Computed values

r2SCAN meta-GGA predicts that La2H4S (R-3m) has a magnitude of C$_{Q}$(S) of 0.332 MHz and a highest-frequency S NQR line of 0.166 MHz. r2SCAN+U predicts that orthorhombic bismuth nickel uranium oxide (Bi$_{2}$NiUO$_{8}$) (Cmmm, #65) has a magnitude of C$_{Q}$(Ni) of 28.8 MHz and a highest-frequency Ni NQR line of 14.7 MHz. r2SCAN meta-GGA gives SrPdAuGa2 (I-4m2) a magnitude of C$_{Q}$(Pd) of 92.0 MHz, a highest-frequency Pd NQR line of 27.6 MHz, an electric field gradient (EFG) V$_{zz}$ at gallium nuclei of 1.34 ×10²¹ V/m², a (V$_{xx}$ − V$_{yy}$)/V$_{zz}$ at the Ga site of 0.85, a magnitude of C$_{Q}$(Ga) of 5.54 MHz and a highest-frequency Ga NQR line of 3.08 MHz. r2SCAN meta-GGA predicts that Cs3BiF8 (P63mc) has a magnitude of C$_{Q}$(Bi) of 53.2 MHz and a highest-frequency Bi NQR line of 8.86 MHz. r2SCAN meta-GGA gives hexagonal ZrZn$_{3}$ intermetallic (P6$_{3}$/mmc, #194) a magnitude of C$_{Q}$(Zn) of 13.2 MHz and a highest-frequency Zn NQR line of 3.67 MHz. r2SCAN meta-GGA predicts that hexagonal ScPdGa intermetallic (P6$_{3}$/mmc, #194) has a magnitude of C$_{Q}$(Pd) of 226 MHz, a highest-frequency Pd NQR line of 67.7 MHz, an electric field gradient (EFG) V$_{zz}$ at gallium nuclei of 14.7 ×10²¹ V/m², a (V$_{xx}$ − V$_{yy}$)/V$_{zz}$ at the Ga site of 0.00, a magnitude of C$_{Q}$(Ga) of 60.7 MHz and a highest-frequency Ga NQR line of 30.3 MHz. r2SCAN+U predicts that orthorhombic barium erbium cobalt oxide (BaEr$_{2}$CoO$_{5}$) (Immm, #71) has a magnitude of C$_{Q}$(Co) of 137 MHz and a highest-frequency Co NQR line of 29.2 MHz. r2SCAN+rVV10 predicts that RbZnAuSe2 (Cmme) has a magnitude of C$_{Q}$(Zn) of 5.04 MHz, a highest-frequency Zn NQR line of 1.50 MHz, an electric field gradient (EFG) V$_{zz}$ at selenium nuclei of 11.5 ×10²¹ V/m² and a (V$_{xx}$ − V$_{yy}$)/V$_{zz}$ at the Se site of 0.37. r2SCAN meta-GGA gives monoclinic C3 Hf6 N2 O1 (C2/m, #12) a magnitude of C$_{Q}$(N) of 0.304 MHz and a highest-frequency N NQR line of 0.261 MHz. r2SCAN meta-GGA predicts that BaCaSn (P63mc) has a magnitude of C$_{Q}$(Ca) of 2.98 MHz, a highest-frequency Ca NQR line of 0.639 MHz, an electric field gradient (EFG) V$_{zz}$ at tin nuclei of 8.76 ×10²¹ V/m² and a (V$_{xx}$ − V$_{yy}$)/V$_{zz}$ at the Sn site of 0.00. r2SCAN+rVV10 predicts that monoclinic tantalum niobium selenide (Ta$_{2}$NbSe$_{6}$) (C2/m, #12) has a magnitude of C$_{Q}$(Nb) of 48.9 MHz and a highest-frequency Nb NQR line of 7.81 MHz. r2SCAN meta-GGA predicts that NbAuAl (I4mm) has a magnitude of C$_{Q}$(Al) of 3.69 MHz and a highest-frequency Al NQR line of 1.11 MHz. r2SCAN meta-GGA gives orthorhombic MnPd$_{4}$Al intermetallic (Cmmm, #65) a magnitude of C$_{Q}$(Al) of 0.496 MHz and a highest-frequency Al NQR line of 0.144 MHz. r2SCAN meta-GGA gives tetragonal ordered Hf$_{0.5}$Ti$_{0.5}$Rh$_{2}$Zn (P4/mmm, #123) a magnitude of C$_{Q}$(Ti) of 0.591 MHz, a highest-frequency Ti NQR line of 0.127 MHz, an electric field gradient (EFG) V$_{zz}$ at rhodium nuclei of 0.30 ×10²¹ V/m² and a (V$_{xx}$ − V$_{yy}$)/V$_{zz}$ at the Rh site of 0.61. r2SCAN+U gives CrSbO4 (I-4m2) a magnitude of C$_{Q}$(Sb) of 201 MHz and a highest-frequency Sb NQR line of 60.2 MHz. r2SCAN meta-GGA gives rhombohedral MgPd$_{6}$Au$_{8}$ intermetallic (R-3, #148) a magnitude of C$_{Q}$(Pd) of 31.3 MHz and a highest-frequency Pd NQR line of 8.99 MHz.